Computed values

r2SCAN gives wurtz-stannite AgCd2GaS4 (temperature: 500) a largest principal value of the r2SCAN BTE lattice thermal conductivity tensor at 500 K of 1.12 W/(m K), a r2SCAN-BTE orientationally averaged lattice thermal conductivity at 500 K in the isotopically pure limit of 1.07 W/(m K), a four-phonon (4ph) share of scattering among the phonons responsible for heat transport at 500 K from the Peierls–Boltzmann equation in r2SCAN of 33.2 %, a phonon mean free path at 50% cumulative lattice thermal conductivity at 500 K (BTE, r2SCAN) of 44.2 nm, a κ_lat along the a axis at 500 K from the phonon Boltzmann equation in r2SCAN of 1.05 W/(m K) and a component of the lattice thermal conductivity tensor along b at 500 K (DFT-r2SCAN, BTE) of 1.01 W/(m K). r2SCAN gives Ca3MgTe4 (R-3m) (temperature: 500) a largest principal value of the r2SCAN BTE lattice thermal conductivity tensor at 500 K of 2.13 W/(m K), a r2SCAN-BTE orientationally averaged lattice thermal conductivity at 500 K in the isotopically pure limit of 1.90 W/(m K), a four-phonon (4ph) share of scattering among the phonons responsible for heat transport at 500 K from the Peierls–Boltzmann equation in r2SCAN of 18.2 %, a phonon mean free path at 50% cumulative lattice thermal conductivity at 500 K (BTE, r2SCAN) of 11.0 nm, a κ_lat along the a axis at 500 K from the phonon Boltzmann equation in r2SCAN of 1.77 W/(m K) and a component of the lattice thermal conductivity tensor along b at 500 K (DFT-r2SCAN, BTE) of 1.77 W/(m K).